ωB97M-V/SMD//B3LYP-D4 with no outer waters run on aqueous [Hf(C4H5NO4)(OH)2(H2O)3], dodecahedral, singlet, ligand bound by 1 amine N and 2 carboxyl O; ligand, in any protonation state: iminodiacetate finished: Hf charge in Knizia's intrinsic atomic orbital scheme = 1.68 e, intrinsic atomic orbital charge on the iminodiacetate ligand = -1.18 e, average intrinsic atomic orbital (IAO) charge per coordinated water molecule = 0.17 e, average intrinsic atomic orbital (IAO) charge per OH ligand = -0.51 e, maximum hydrogen IAO charge = 0.432 e